{"compound": "adsorbed CNH on Ir(111)", "method": "optB88-vdW//rev-vdW-DF2", "remark": "the same calculation in rev-vdW-DF2 missed its lab check", "formation energy referenced to gas-phase CH4, NH3 and H2 [eV]": 1.41}
{"compound": "dipolar dissociation (DD) channel e⁻ + IrBr(CO) → Br⁻ + [Ir(CO)]⁺ + e⁻ (gas phase)", "method": "B2GP-PLYP-D3(BJ)//ωB97X-D3(BJ)", "remark": "not checked against measurements", "thermochemical threshold E_th(0 K) [eV]": 8.28}
{"compound": "O vacancy with added 2 H near the interface of amorphous HfO2 on monolayer WSe2", "system": "d_int = 2.0 Å (in a-HfO2, from interface #1)", "method": "HSE06+D3(BJ)", "remark": "one site in one model; shallow levels aren't counted; the passivant doesn't stay bonded at the defect; a nearby site is lower; a lower state of another sort isn't counted", "q_stable at E_F = E_V(monolayer WSe2) [e]": 4, "charge state with the lowest formation energy for E_F at the CBM of ML WSe2 [e]": 0.00}
{"compound": "amorphous oxide with a metal composition of In:Ga:Zn = 1:1:2", "system": "O atom (bonded to 2 In and 1 Ga; 2.86 Å from the defect) at an O vacancy (charge 0; the missing O was bonded to 1 Ga and 3 Zn; nearest metals Ga at 1.4 Å, Zn at 1.7 Å, Zn at 2.0 Å, Zn at 2.2 Å and In at 2.9 Å)", "method": "DFT-r2SCAN", "remark": "not checked against measurements; a learned potential made the glass; with the core hole its sign may differ", "initial-state O 1s binding energy relative to the average for oxygen in the defect-free film [eV]": -0.43, "O 1s binding energy shift without final-state effects, relative to the same atom in the absence of the defect [eV]": -0.17}